Task: estimate the GGA-PBE result for PtNa₂H₄ (I4/mmm).
Answer: net spin moment 0.00 Bohr magnetons per atom

Q: What does r2SCAN+U+rVV10 give for MoAlCl₆ (R-3)?
A: The net spin moment is 0.00 Bohr magnetons per atom.

Q: What does r2SCAN meta-GGA give for MnIr4 (I4/m)?
A: The net spin moment is 0.00 Bohr magnetons per atom.

Q: What does r2SCAN meta-GGA give for RhF₇ (Imm2)?
A: The net spin moment is 0.00 Bohr magnetons per atom.

Task: estimate the r2SCAN meta-GGA result for PtSrF₆ (R-3).
Answer: net spin moment 0.00 Bohr magnetons per atom

Q: What does r2SCAN+U give for Ni₃BaO₆ (P-31m)?
A: The net spin moment is 0.00 Bohr magnetons per atom.

Q: What does r2SCAN+rVV10 give for Mg₄NdCaSb₄ (P-3m1) (remark: 4f moments left out)?
A: The net spin moment is 0.00 Bohr magnetons per atom.

Q: What does rev-vdW-DF2 give for AsHBr2 (Cmc21)?
A: The net spin moment is 0.00 Bohr magnetons per atom.

Q: What does HSE06 hybrid DFT give for scheelite lithium holmium fluoride (remark: 4f moments left out)?
A: The net spin moment is 0.00 Bohr magnetons per atom.
In the lab, it shows a saturation moment per atom of 1.16 μB (scheelite, 4.2 K).

Task: estimate the GGA-PBE result for IrRu₂O₆ (P4₂/mnm).
Answer: net spin moment 0.00 Bohr magnetons per atom

Q: What does r2SCAN+rVV10 give for Bi₄Te₃Se₃ (R3m)?
A: The net spin moment is 0.00 Bohr magnetons per atom.

Task: estimate the r2SCAN+rVV10 result for TcLi₂I₆ (R-3).
Answer: net spin moment 0.00 Bohr magnetons per atom

Q: What does r2SCAN+rVV10 give for La2O2Se (I4/mmm)?
A: The net spin moment is 0.00 Bohr magnetons per atom.

Q: What does r2SCAN+rVV10 give for Cu₂La₂Sb₃As (P4mm)?
A: The net spin moment is 0.00 Bohr magnetons per atom.

Q: What does r2SCAN+rVV10 give for Ni₃SrO₆ (P-31m)?
A: The net spin moment is 0.00 Bohr magnetons per atom.

Task: estimate the r2SCAN meta-GGA result for Be₂BaSi₂O₇ (Fmm2).
Answer: net spin moment 0.00 Bohr magnetons per atom

Q: What does r2SCAN+rVV10 give for PdNa₂K₂H₄ (I4/mmm)?
A: The net spin moment is 0.00 Bohr magnetons per atom.

Q: What does r2SCAN+D4 give for IrTeBr (P21/m)?
A: The net spin moment is 0.00 Bohr magnetons per atom.

Task: estimate the r2SCAN+rVV10 result for MnBa₂Sb₂ (Ibam).
Answer: net spin moment 0.00 Bohr magnetons per atom

Q: What does GGA-PBE give for Co₅CeAs₃ (Cmcm)?
A: The net spin moment is 0.02 Bohr magnetons per atom.

Q: What does r2SCAN meta-GGA give for Cr₂LuLiO₈ (I-4)?
A: The net spin moment is 0.00 Bohr magnetons per atom.

Q: What does r2SCAN+rVV10 give for SrI2·H2O (Pnma)?
A: The net spin moment is 0.00 Bohr magnetons per atom.

Q: What does GGA-PBE give for Zn₄Na₁₁As₃ (P-6m2)?
A: The net spin moment is 0.00 Bohr magnetons per atom.

Task: estimate the r2SCAN+U result for Cs2TiF6 (Fm-3m).
Answer: net spin moment 0.00 Bohr magnetons per atom

Task: estimate the GGA-PBE result for Gd₇O₃N₅ (R3m).
Answer: net spin moment 2.33 Bohr magnetons per atom

Q: What does r2SCAN meta-GGA give for BiRh₂Y (Fm-3m)?
A: The net spin moment is 0.00 Bohr magnetons per atom.

Task: estimate the r2SCAN meta-GGA result for Be₄FeV (P-3m1).
Answer: net spin moment 0.00 Bohr magnetons per atom

Task: estimate the HSEsol result for CsBaTe2 (C2/m).
Answer: net spin moment 0.00 Bohr magnetons per atom

Q: What does r2SCAN meta-GGA give for Mn₂ZnO₃ (P3m1)?
A: The net spin moment is 0.00 Bohr magnetons per atom.

Task: estimate the r2SCAN meta-GGA result for NaGeB3 (Cm).
Answer: net spin moment 0.00 Bohr magnetons per atom

Task: estimate the r2SCAN meta-GGA result for Ni₄ZrLuB (F-43m).
Answer: net spin moment 0.00 Bohr magnetons per atom

Task: estimate the r2SCAN+rVV10 result for CuAl2Cl8 (P21/c) (remark: the magnetic order is undecided).
Answer: net spin moment 0.09 Bohr magnetons per atom